Calculated properties

Compound, Case, Functional, Remark, Result
gaseous RhCl2(OH), name: dichloro(hydroxo)rhodium, ωB97M-V//ωB97X-D3(BJ), a ground state's spin is unsure, GS spin multiplicity 1
one adsorbed Ir atom at an A-type step (square microfacet) of Ir(111) with an alternating Ir–Mn step edge, -, transition-state theory on r2SCAN+rVV10 with PBEsol's prefactor, "this method missed its lab check on barriers; the adatom is metastable, as it's lower once it enters or rearranges the surface; the added element's arrangement is assumed; the prefactor is assumed, and may be tenfold off; only a scale, as the barrier is under 3 kT", step-down rate per path via exchange with a step-edge atom at 250 °C 2.5e+11 s⁻¹; step-down rate per path via exchange with a step-edge atom at 400 °C 4.2e+11 s⁻¹
O vacancy in the vicinity of the a-InGa₃Zn₂O₈/a-HfO₂ interface, "site in the amorphous HfO₂ film, 1.0 Å off interface 1, CN = 3 (Hf)", TASK, one site in one model; shallow levels aren't counted; includes a wider rearrangement of the stack; a lower structure may be missing, lowest-formation-energy charge state across the whole amorphous InGa₃Zn₂O₈ band gap 2 e
amorphous HfO₂ surface bearing 6.7 OH groups per nm², "(cyclopentadienyl)tris(dimethylamido)hafnium adsorbed on a full inhibitor layer of acetylacetone (enol) (bound by Hacac + OH* → C5H7O2* + H2O; 3.3 per nm²), A = 1.19 nm², P = 10 Pa", transition-state theory on r2SCAN+rVV10, not checked against measurements; one patch of a glass that a learned potential made; with estimated vibrations, "common logarithm of the fraction of sites occupied by the intact molecule at equilibrium at 250 °C, disregarding reactions -9.0"
gas-phase DEA reaction SnH(NH₂)₃ + e⁻ → Sn(NH₂)₃ + H⁻, -, r2SCAN-D4//ωB97X-D3(BJ), not checked against measurements, thermodynamic threshold energy at 0 K 2.06 eV
gas-phase dissociative electron attachment e⁻ + Ru(allyl)I(CO) → Ru(allyl)(CO)⁻ + I, -, PBE0-D3(BJ)//ωB97X-D3(BJ), not checked against measurements; a ground state's spin is unsure, thermodynamic threshold energy at 0 K 1.98 eV
clean Si(111)-2×2 with adatoms, "band of the Si-P stretch of PH2 bonded to Si (mixed with the motion of the slab's own bonds; one mode per cell) at the reacting site after the step PH3(g) → PH2* + H* (at an adatom and the nearest rest atom (bare Si and bare Si)), in-plane cell area of 1.5 nm²", rev-vdW-DF2, the product may have lower forms, mean bond length ⟨r⟩ of the stretching bonds 2.286 Å
amorphous SiO2 with 4.1 OH per nm², "reaction O-H* + RuO4 → O-RuO3(OH)* at a full inhibitor layer of butanoic acid (bound by nPrCOOH + OH* → C4H7O2* + H2O; 3.4 per nm²), less one molecule per cell,, 1.45 nm² cell, gas at 10 Pa", transition-state theory on optB88-vdW//r2SCAN+rVV10, not checked against measurements; one patch of a glass that a learned potential made; the slab has a lower form; with estimated vibrations, log10[k(250 °C)/s⁻¹] for the adsorbed precursor state reacting 0.9
the gas-phase dissociative ionization e⁻ + PbF2 → PbF + F⁺ + 2 e⁻, -, PBE0-D3(BJ)//ωB97X-D3(BJ), not checked against measurements, thermodynamic threshold energy at 0 K 21.76 eV
gas-phase reaction IrF6 → IrF5 + F, -, ωB97M(2)//PBE0-D3(BJ), not checked against measurements, BDE at 298 K 296.6 kJ mol⁻¹
S at the Σ9 (114)[1-10] symmetric tilt grain boundary in bcc Mo, "interstitial, 1.19 solute atoms per nm²", DFT-r2SCAN, -, "nearest-neighbor S-Mo distance (shortest) 2.35 Å; net atomic charge of the S solute from Bader analysis -1.17 e; grain boundary expansion relative to the clean boundary, measured along the boundary normal 0.13 Å"
pair of neutral Rb and Lu atoms in vacuum, "spin-polarized (unrestricted), lowest state found", scalar-relativistic LDA, unlike r2SCAN's, Nα − Nβ at R = 0.5 Å 0.00; Nα − Nβ at R = 1.2 Å 2; Nα − Nβ at R = 1.3 Å 2; Nα − Nβ at R = 1.4 Å 2; Nα − Nβ at R = 1.5 Å 2
amorphous Rh80P20, melt-quenched, DFT-PBEsol, a learned potential made the glass, dens. 10.8 g cm⁻³
wurtzite-type GaN containing Zr at 6.25% of cation sites and charge-balancing cation vacancies at 2.08% of cation sites, "zero external stress, random alloy modelled by one Ga₄₄Zr₃N₄₈ SQS", DFT (LDA), not checked against measurements, longitudinal sound velocity v33^D 7.65 km s⁻¹
amorphous In-Ga-Zn oxide (In:Ga:Zn = 2:1:2), "O atom (bonded to 2 Ga and 1 Zn; 3.71 Å from the defect) at an O vacancy holding one H (charge -1; as H on metal; the missing O was bonded to 1 In, 1 Ga and 1 Zn; nearest metals Ga at 1.9 Å, Zn at 1.9 Å, In at 2.2 Å, In at 3.5 Å and Ga at 3.5 Å)", DFT-r2SCAN, "not checked against measurements; a learned potential made the glass; it may ionize in a larger cell; metals trap two of the electrons, and in HSE06 such forms are almost never as stable as charge +1; without the cell's charged background, about 0.2 eV higher per unit of positive charge; with the core hole its sign may differ", "initial-state O 1s core-level binding energy shift relative to the O average in the defect-free film 0.18 eV; ΔEB(O 1s, initial state) with respect to the same site in the defect-free cell 0.00 eV"
cyclo-C(CO)CCHCHCH adsorbed on Pt(111), -, RPBE//rev-vdW-DF2, the same calculation in rev-vdW-DF2 missed its lab check, "energy of formation from H₂O(g), CH₄(g) and H₂(g) 9.21 eV"